Calculated properties

According to r2SCAN, MoIn2O3 (P3, #143) has a formation energy of -1.5 eV/atom. According to r2SCAN+rVV10, Ga2BaGeTe5 (Ima2, #46) has a formation energy of -0.7 eV/atom. According to r2SCAN, PtTi3 (Pm-3n, #223) has a formation energy of -0.7 eV/atom. At the r2SCAN level, BaAuGaSe3 (C2221) shows a formation energy of -1.1 eV/atom. According to r2SCAN, Ag3ZnO2 (P31m) has a formation energy of -0.6 eV/atom. According to r2SCAN, AuGe2BO6 (C2) has a formation energy of -1.6 eV/atom. At the r2SCAN level, ZrK2Rb2Po4 (P-42c, #112) shows a formation energy of -1.1 eV/atom. According to r2SCAN+rVV10, Ru2P2Se (P21) has a formation energy of -0.6 eV/atom.